1. WO₃ (tungsten(VI) oxide) (P31m, No. 157): r2SCAN net magnetic moment μ 0.0 μB per atom
2. SnBiTe₂ (R-3m, No. 166): r2SCAN+rVV10 net magnetic moment μ 0.0 μB per atom
3. Tl₂Li₆P (P-3m1, No. 164): r2SCAN net magnetic moment μ 0.0 μB per atom
4. ordered K₀.₅Na₀.₅CdP (Pmma, No. 51): r2SCAN+rVV10 net magnetic moment μ 0.0 μB per atom
5. Ba2UO2F6 (P-1): r2SCAN net magnetic moment μ 0.0 μB per atom
6. SnYb (P4/mmm, No. 123): r2SCAN net magnetic moment μ 0.0 μB per atom
7. Cs₂UCl₆ (cesium hexachlorouranate(IV)) (P-3m1, No. 164): r2SCAN+rVV10 (remark: the magnetic order is undecided) net magnetic moment μ 0.2 μB per atom
8. Li₄NH (lithium nitride hydride) (P3m1, No. 156): r2SCAN net magnetic moment μ 0.0 μB per atom
9. In₅Te₆Cl₃ (Pm, No. 6): r2SCAN+rVV10 net magnetic moment μ 0.0 μB per atom
10. LiNbO3-type manganese metastannate: r2SCAN+U net magnetic moment μ 0.0 μB per atom
11. ZnLu₃C (Pm-3m, No. 221): PBEsol net magnetic moment μ 0.2 μB per atom
12. Ti₅ON₄ (Immm, No. 71): r2SCAN net magnetic moment μ 0.0 μB per atom
13. GaRu₃U₂ (R-3m, No. 166): r2SCAN net magnetic moment μ 0.6 μB per atom
14. Hg(SCN)Cl (Pnma): r2SCAN+rVV10 net magnetic moment μ 0.0 μB per atom
15. Cd₂BaI₆ (P2/c, No. 13): r2SCAN+rVV10 net magnetic moment μ 0.0 μB per atom
16. Zn₈I₂O₁₅ (P-31m, No. 162): r2SCAN net magnetic moment μ 0.0 μB per atom